First-principles data

We ran HSE06 hybrid DFT on Pd at the Zr position (Pd_{Zr}) in monoclinic ZrO2 (charge +1, spin 1/2, about C1 symmetry, nucleus: O with 3 Zr at 2.05 to 2.21 Å, 2.76 Å from the atom with the most spin) (remark: a lower, rearranged state exists; the sign means little, as η is near 1) and found that its ¹⁷O quadrupolar coupling constant CQ is 1.19 MHz and its quadrupole asymmetry parameter is 0.99.